## loss of one H atom from adsorbed C₂H₆ to the Ru(0001) surface, leaving C₂H₅* and H*
RPBE//rev-vdW-DF2 results
remark: not checked against measurements
reaction energy (each species adsorbed separately): 0.08 eV

## cyclo[CH(O)CHCHCHCHCH]* decomposition to C₆H₆* and adsorbed atomic oxygen on the (110) surface of molybdenum
RPBE//rev-vdW-DF2 results
remark: not checked against measurements
reaction energy (each species adsorbed separately): -1.94 eV